compound	symmetry	case	functional	specific surface energy [J/m^2]
ScAu	Pm-3m	(221) surface	r2SCAN	1.3
Ba<sub>2</sub>CuO<sub>2</sub>Br	R-3m	(10-11) facet	r2SCAN+rVV10	0.7